| Formula | Symmetry | Method | Remark | ΔH$_{mix}$ relative to Cs$_2$InCl$_5$ (I4mm) and Cs$_2$InBr$_5$ (I4mm) [meV atom⁻¹] |
|---|---|---|---|---|
| Cs$_2$InBr$_3$Cl$_2$ | Cm | HSE06 hybrid DFT | doubtful: this method may have relaxed the cell to another structure than the given one | 1.136 |